Simulation summary

RPBE on r2SCAN geometries gives Bi on Si's site in Pd2Si (P-62m) (the lowest of the inequivalent sites, rich limits set by the pure elements or spontaneous vacancies, ignoring other compounds) (remark: not checked against measurements) a Bi impurity formation energy in the Pd-rich limit, referenced to bulk Bi of -0.36 eV and a Bi impurity formation energy in the Si-rich limit, referenced to bulk Bi of 1.63 eV.
RPBE on r2SCAN geometries predicts that Sb on N's site in TiTaN2 (I41/amd) (an ordered alloy) (remark: not checked against measurements) has a heat of solution of antimony (references: bulk Sb, N2) of 9.17 eV.
PBEsol on rescaled r2SCAN geometries predicts that interstitial B in Ti2AlN (P63/mmc) (most stable site, B next to 3 Al and 6 Ti, B taken from B2H6 with release of H2) (remark: not checked against measurements) has a solution energy without ZPE correction of 1.06 eV and a heat of solution with the ZPE correction calculated in r2SCAN of 0.71 eV.
optB86b-vdW on r2SCAN geometries gives Ni(Mo) in MoC (P-6m2, hexagonal) (rich limits set by the pure elements or spontaneous vacancies, ignoring other compounds) (remark: not checked against measurements) a Ni impurity formation energy in the Mo-rich limit, referenced to bulk Ni of 3.02 eV and a Ni impurity formation energy in the C-rich limit, referenced to bulk Ni of 2.57 eV.
PBEsol on rescaled r2SCAN geometries gives helium trapped by the nickel vacancy in Al3Ni2 (P-3m1, trigonal) (He next to 8 Al and 5 Ni, including the vacancy's formation, He taken from He gas, removed Ni referred to the pure element) (remark: not checked against measurements; a site further from the vacancy may bind it more) a solution energy without ZPE correction of 3.57 eV and a heat of solution with the ZPE correction calculated in r2SCAN of 3.67 eV.
PBEsol on r2SCAN geometries predicts that Ta(Al) in Al2Pt (Fm-3m, cubic) (remark: not checked against measurements) has a defect formation energy of dissolved Ta, chemical potentials fixed by bulk Ta and bulk Al of 1.48 eV.
PBEsol on r2SCAN geometries gives an extra Li atom in amorphous Ir45Ta55 (relaxed from the largest voids, mean over sites) (remark: not checked against measurements; a learned potential made the glass) a solution energy referenced to bulk Li of 0.31 eV.
r2SCAN meta-GGA gives Ca(Si) in TiSi2 (Cmcm, orthorhombic) (the lowest of the inequivalent sites) (remark: not checked against measurements) a defect formation energy of dissolved Ca, chemical potentials fixed by bulk Ca and bulk Si of 2.68 eV.
optB86b-vdW on r2SCAN geometries gives Na on Ta's site in Ta5N6 (P63/mcm) (the lowest of the inequivalent sites) (remark: not checked against measurements) a defect formation energy of dissolved Na, chemical potentials fixed by bulk Na and bulk Ta of 0.33 eV.
RPBE on r2SCAN geometries gives Li(i) in Hf (P6_3/mmc, hexagonal) (remark: not checked against measurements) a solution energy of Li relative to bulk Li of 2.83 eV.
r2SCAN meta-GGA predicts that Mn(Si) in NiSi2 (Fm-3m, cubic) (remark: not checked against measurements) has a defect formation energy of dissolved Mn, chemical potentials fixed by bulk Mn and bulk Si of -0.71 eV.
RPBE on rescaled r2SCAN geometries gives B bound to a monovacancy in Ta (P4_2/mnm, tetragonal) (the lowest of the inequivalent Ta sites, B next to 10 Ta, including the vacancy's formation, B taken from B2H6 with release of H2) (remark: not checked against measurements) a solution energy without ZPE correction of 1.15 eV and a heat of solution with the ZPE correction calculated in r2SCAN of 0.77 eV.